Simulation summary

## Ba3TlH (Pm-3m)
r²SCAN results
formation energy: -0.4 eV/atom

## Na7Hf6F31 (R-3)
r²SCAN results
formation energy: -3.8 eV/atom

## RbYBr4 (Cmc2_1)
r²SCAN results
formation energy: -2.1 eV/atom

## LiGeF3 (P6_3mc)
PBE results
formation energy: -2.4 eV/atom

## BaCdIn3 (I-4m2)
r²SCAN results
formation energy: -0.5 eV/atom

## BaIn2Mo2O8 (R-3m)
r²SCAN results
formation energy: -2.1 eV/atom

## NaBiCl4 (P-1)
r²SCAN+rVV10 results
formation energy: -1.5 eV/atom

## Ba2BiScO5 (I4mm)
r²SCAN results
formation energy: -2.7 eV/atom

## Lu2RuZn (Amm2)
r²SCAN results
formation energy: -0.4 eV/atom

## TlF (Pbcm)
r²SCAN+rVV10 results
formation energy: -1.9 eV/atom
experiment: formation enthalpy = -324.7 kJ/mol (298 K)

## ordered Ba1.5Sr0.5NF (Cm)
r²SCAN results
formation energy: -2.0 eV/atom

## SrPtIr2O6 (C2/m)
r²SCAN results
formation energy: -1.2 eV/atom

## Na2LiGa3Te6 (Fdd2)
r²SCAN+rVV10 results
formation energy: -0.7 eV/atom

## RbLiTlAsO4 (Cmc21)
r²SCAN+rVV10 results
formation energy: -1.7 eV/atom

## NaBePO4 (P2_1/c)
r²SCAN+rVV10 results
formation energy: -2.7 eV/atom

## BaB2C6 (P6/mmm)
r²SCAN results
formation energy: -0.3 eV/atom